DFT results

r2SCAN run on Hf12O23 in Pmm2, #25, spin-unpolarized finished: density = 9.25 g/cm³, cohesive energy = 7.71 eV/atom
r²SCAN+rVV10, against HSE06's band edges run on ordered HgSe0.2S0.8 in P3m1, #156, H_i finished: formation energy of interstitial H⁺ at the valence-band top = 0.36 eV
HSE06 with spin-orbit coupling where it matters, at 300 K run on Bi3Ba5O in I4/mcm, #140 (remark: without spin-orbit coupling) finished: density-of-states mass of the electrons in HSE06 = 3.10 mₑ
r²SCAN+rVV10 run on V6O11(103) in P-1, #2 finished: work function = 5.02 eV
r2SCAN run on Ga4Ti2Lu in I4/mmm, #139 finished: largest atomic moment = 0.71 μB, magnetisation = 0.00 T, size of the spin polarisation at Fermi level = 0.00 %, lead of parallel spins over the best other order = -12 meV per magnetic atom
r²SCAN+rVV10 run on CaSn7(SCN)8F8 in Cm finished: formation energy = -0.77 eV/atom
a learned potential, on slabs that it relaxed and DFT didn't run on Ta2SrNaO6 in Cmmm, #65 finished: mean surface energy of the equilibrium shape, from slabs that a learned potential relaxed and DFT didn't = 1.439 J/m², share of the equilibrium shape on its main form of face, from slabs that a learned potential relaxed and DFT didn't = 22 %, flatness of the equilibrium shape, from slabs that a learned potential relaxed and DFT didn't = 1.08, elongation of the equilibrium shape, from slabs that a learned potential relaxed and DFT didn't = 1.06, sphericity of the equilibrium shape, from slabs that a learned potential relaxed and DFT didn't = 0.96
r²SCAN+rVV10 run on lead fluoride iodide (PbIF) in P4/nmm, #129 finished: net magnetic moment = 0.00 μB/atom
r2SCAN run on Au2CaSi in P21/c, #14 finished: formation energy = -0.60 eV/atom
r2SCAN run on Mn3GaVSe8 in R3m, (01-12) surface finished: adsorption energy of whole CH4 in r2SCAN = -0.06 eV
r2SCAN run on Al4In2O9 in P-3c1, #165, He_i finished: binding energy of one added He atom = -1.78 eV, volume that one added He atom takes up = 3.2 Å³, change of the cell's net moment with one He atom added = 0.00 μB
r2SCAN run on Co2TaB2(114) in I4/mmm, #139, spin-unpolarized finished: work function = 4.58 eV